Simulation summary

At the PBEsol ΔSCF on r²SCAN geometries level, a nearest-neighbor Al<sub>Zn</sub>–V<sub>In</sub> pair in IGZO [P2/m] (Ga and Zn ordered in rows, charge -2, on the In site with 6 O at 2.15 to 2.21 Å, atom: O with 1 Zn at 1.88 Å and 2 In at 2.06 Å, 2.4 Å from the defect) (remark: such values missed their lab check) shows a ΔE<sub>B</sub>(O 1s) relative to the same site in the perfect lattice of -1.52 eV and an O 1s BE shift referenced to the mean over O sites in the pristine host of -1.75 eV.
At the r²SCAN+rVV10 level, the reaction Ru(chd)(CO)3 → Ru(chd)(CO)2* + CO (Ru(chd)(CO)3 = tricarbonyl(1,3-cyclohexadiene)ruthenium) on amorphous SiO<sub>2</sub> with 4.1 OH per 100 Å² of surface (1.45 nm² surface unit cell) (remark: one patch of a glass that a learned potential made; the slab has a lower form) shows a Ru–O bond length of the newly formed bond in the product of 2.40 Å.
According to HSE06, C_i near the SiO<sub>2</sub>/4H-SiC interface, polar (0001) and (000-1) faces (0.9 Å into amorphous SiO<sub>2</sub> from interface 2 (C face, (000-1), of 4H-SiC), bonded to 2 O + 1 Si at charge +1 and to 2 O + 2 Si at charge -2) (remark: one site in one model; one charge is only metastable; includes a wider rearrangement of the stack; the defect moves or rebonds away from this site; its depth differs with its charge; this method missed its lab check; includes rebonding) has an ε<sub>vert</sub>(-1 → 0) − E<sub>VBM</sub> of 4H-SiC of 1.73 eV, a Franck-Condon shift in the final state of the -1 → 0 charge transition of 1.67 eV and a ΔQ = (Σ m<sub>i</sub> ΔR_i²)^½ between charge states 0 and -1 of 11.9 amu^½ Å.
At the LAK on r²SCAN geometries level, B-doped SiGe (F-43m, 6.25% of Ge sites substituted, 1.5×10²¹ cm⁻³) (chemically ordered alloy, periodic neutral impurities, r2SCAN lattice of the undoped host, spin-orbit coupling neglected) (remark: not checked against measurements) shows a hole–dopant scattering potential (rms matrix element × cell volume) for states 0.80 Å⁻¹ apart and 0.36 eV from the band edge of 24 eV Å³.